First-principles data

## C-type Y2O3, N-for-O substitution adjacent to a Ge-for-Y substitution, charge -1, spin 1/2, on the Y site with 6 O at a mean 2.28 Å, about C1 symmetry, nucleus: N with 1 Ge at 1.82 Å and 3 Y at 2.30 to 2.41 Å, part of the defect, 1.82 Å from the atom with the most spin
HSE06 results
remark: this charge is never the stable one
a_iso(¹⁴N): 24.2 MHz
¹⁴N anisotropic hyperfine constant b (A∥ = a + 2b): 8.31 MHz
¹⁴N NQCC: 2.21 MHz
quadrupole asymmetry parameter: 0.51
N↑ − N↓ in the atom's Voronoi cell: 0.159 electrons
s-projected spin magnetization within the atom's PAW sphere: 0.010 electrons

## bare GaN (10-10) substrate, surface Ga atom (bonded to 3 N, and to C of the adsorbate; 0.1 Å above the adsorbate-free surface's top heavy atom) beside intact adsorbed Pt(MeCp)Me3, adsorbed at a surface density of 1.01 × 10¹⁴ per cm²
r²SCAN ΔSCF on r²SCAN+rVV10 geometries results
remark: its lab check passed, but had no case like this; partly dissociated, with a bond stretched by over 18%; its calibration, in a metal, may not carry over; at best metastable, as a reacted form is lower
BE(Ga 2p3/2) relative to E_vac of the surface prior to adsorption (single-line experimental calibration): 1121.37 eV

## elementary step RhF6* → RhF5* + F* on B-covered Rh(111) with 23.8 preadsorbed B atoms per nm², simulation cell of 1.01 nm² in the surface plane
RPBE//rev-vdW-DF2 results
remark: the layer has a lower arrangement that the search missed; the surface itself rearranges; counts from the reactant's rearranged layer; the top lies below the separated reactants or products
TS energy vs. gas-phase reactant: -6.61 eV

## amorphous In-Ga-Zn-O (In:Ga:Zn = 1:1:4), O atom (bonded to 1 In, 1 Ga and 1 Zn; 3.61 Å from the defect) at an O vacancy holding one H (charge -1; as H on metal; the missing O was bonded to 1 In and 2 Zn; nearest metals Zn at 1.6 Å, Zn at 1.8 Å, In at 1.8 Å, Zn at 2.8 Å and In at 2.9 Å)
r2SCAN results
remark: not checked against measurements; a learned potential made the glass; metals trap two of the electrons, and in HSE06 such forms are almost never as stable as charge +1; without the cell's charged background, about 0.2 eV higher per unit of positive charge; with the core hole its sign may differ
initial-state contribution to the O 1s binding energy shift from the average over O atoms in the defect-free film: -0.45 eV
initial-state contribution to the O 1s binding energy shift, referenced to the same atom with no defect present: -0.23 eV

## Co [Fm-3m], interstitial He (He_i) diffusion, ferromagnetic, 1 bar He, dilute-solution limit, compound formation neglected
r²SCAN + harmonic transition-state theory on rescaled RPBE geometries and vibrations results
remark: not checked against measurements; this functional tends to overestimate metals' moments
base-10 logarithm of the permeability in atoms per meter per second at 100 °C: -51.8
base-10 logarithm of the permeability in atoms per meter per second at 400 °C: -21.2
base-10 logarithm of the permeability in atoms per meter per second at 800 °C: -7.0

## aqueous complexation reaction Ru(C2H3O2)(H2O)5⁺ + C2H3O2⁻ = Ru(C2H3O2)2(H2O)4⁰ + H2O, ligand, in any protonation state: acetate
ωB97M-V/SMD//B3LYP-D4 with no outer waters results
remark: this method missed its lab check; the method's mean absolute error on like measurements is 9.3 log units
lg K for complex formation at 25 °C: 7.6
standard Gibbs free energy of reaction at 25 °C: -43.5 kJ/mol

## HfO2 on GaN(0001), O atom (bonded to 1 Ga at 1.97 Å and 2 Hf at 2.05 to 2.11 Å; 2.3 Å from the defect's centre; 1.0 Å into the amorphous HfO2 from the interface at the Ga face (0001) of GaN) at an O vacancy (charge +2; 2.5 Å into the amorphous HfO2 from the interface at the Ga face (0001) of GaN) in a stack
HSE06 results
remark: one small model of the interface
oxygen partial atomic charge (IAO scheme, ground state): -0.74 e

## adlayer of tmeda on Al-terminated Ni2Al3(10-11), 1.93 nm² cell, tmeda: tetramethylethylenediamine
optB88-vdW//rev-vdW-DF2 results
remark: not checked against measurements
average adsorption energy per adsorbate at a coverage of 0.5 nm⁻² (negative if bound): -1.77 eV
average adsorption energy per adsorbate at a coverage of 1.0 nm⁻² (negative if bound): -1.69 eV
average adsorption energy per adsorbate at a coverage of 1.6 nm⁻² (negative if bound): -1.53 eV
average adsorption energy per adsorbate at a coverage of 2.1 nm⁻² (negative if bound): -1.40 eV